Simulation summary

With DD-RSH-CAM, we obtain for Ta on Si's site in Si2CN4 in Aea2 (remark: spin-orbit coupling matters here, and is left out; less sure for a partly filled d or f shell; the carriers may be the host's own; a charge may not be stable; this method missed its lab check) a (−2/0) thermodynamic transition level above the valence band edge of 5.41 eV, a (−2/0) thermodynamic transition level below the conduction band edge of 2.05 eV, a (−3/−2) thermodynamic transition level above the valence band edge of 7.04 eV and a (−3/−2) thermodynamic transition level below the conduction band edge of 0.42 eV.
Calculations on the point defect Au_i in wurtzite GaN (charge +2, spin 1/2, about Cs symmetry, nucleus: Ga with 4 N at 1.94 to 1.96 Å, 3.24 Å from the atom with the most spin) with DD-PBE0 on HSE06 geometries yield a ⁶⁹Ga quadrupole coupling constant of 2.82 MHz and an integrated spin magnetization in the atom's Voronoi volume of -0.001 electrons.
Calculations on a Si DB backed by three Si atoms near the Si(001)/Al2O3 interface (0.5 Å into the Si from interface 2, the lower (001) face of Si against Al2O3, total charge 0, reaction: Si-H + HF → Si-F + H2) with hybrid DFT (HSE06) (remark: one path at one site in one model; not checked against measurements) yield an E_a (forward) of 1.38 eV, a reverse energy barrier of 1.90 eV and a reaction energy of -0.52 eV.
With DFT (r2SCAN), we obtain for Zn migration by the vacancy mechanism in ZrB2 in P6/mmm (on Zr's site, paired with a vacancy of Zr) (remark: not checked against measurements; may not be converged with the cell's size) a solute–vacancy binding energy (positive = attractive) of -0.15 eV.
With HSE06+D3(BJ), we obtain for a Mo vacancy near the amorphous HfO2/monolayer MoS2 interface (monolayer MoS2 side of interface 2, 3.1 Å in, site with 6 S neighbours) (remark: one site in one model; the carrier is trapped on other atoms nearby; this method missed its lab check) an isotropic Mo-95 hyperfine coupling constant of the atom with the largest spin density, charge state -1 of 50.8 MHz.
Calculations on a Si atom (bonded to 1 O at 1.62 Å, 2 N at 1.70 to 1.77 Å and 1 S at 2.12 Å; bonded to the added S; 3.6 Å into the amorphous Si4O5N2 from the interface) at an N dangling bond (backed by two Si) with S in place of the N (charge 0; 4.0 Å into the amorphous Si4O5N2 from the interface) in a stack of Si(001)–Si4O5N2 interface with hybrid DFT (HSE06) (remark: one small model of the interface) yield a Si IAO charge (ground state) of 1.40 e.
Calculations on P_Cl point defect in suspended monolayer BiOCl with rev-vdW-DF2 (remark: the same atoms are lower as another defect; not checked against measurements) yield a formation energy when neutral (from black P and Cl2 gas) of 4.53 eV.
With HSE06-D3(BJ)//r²SCAN+rVV10, we obtain for the reaction O-AlMe(OH)* + H2O → O-Al(OH)2* + CH4 (co-reactant's ligand exchange; following O-H* + AlMe3 → O-AlMe2* + CH4 and then O-AlMe2* + H2O → O-AlMe(OH)* + CH4; the grafted Al is bonded to one O and one OH of the surface) on α-cristobalite SiO2(101) with 4.9 single silanols per nm² (1.63 nm² cell) (remark: not checked against measurements) a reaction energy after byproduct desorption, relative to the separated reactants of -1.28 eV, an overall reaction energy at the most favourable site found (isolated reactants → isolated products) of -1.39 eV, a reaction energy from isolated reactants to adsorbed products (before desorption) of -1.45 eV and a desorption energy of the gaseous byproduct of 0.17 eV.